First-principles data

According to N12, PtNi5Co10 (space group Immm) has a net moment of 1.2 μB per atom. At the DFT-r2SCAN level, SrCaCoMoO6 (space group I-4) shows a net moment of 0.3 μB per atom. According to DFT-r2SCAN, CrMgF6(11-20) (space group P312) (4.8 Å thick layer) has a net moment of 0.2 μB per atom. According to HISS, a sheet of copper sulfate (space group P21/m) (3L) (remark: not the ground state) has a net moment of 0.2 μB per atom. According to DFT-PBEsol, Al3Fe4Mn(1 1 0) (space group P4/mmm) (7.9 Å thick layer) has a net moment of 0.7 μB per atom. At the DFT-r2SCAN level, the (0001) surface of TaNb2Co9 (space group R-3m) (18.5 Å film) shows a net moment of 0.5 μB per atom. According to DFT-PBEsol, the (101) surface of SrCo2Sb2 (space group I4/mmm) (8.0 Å film) has a net moment of 0.1 μB per atom. At the rMS-RPBEl level, a (111) film of Mn3Sb (~9 Å thick, outermost Mn replaced by Fe) shows a net moment of 1.7 μB per atom.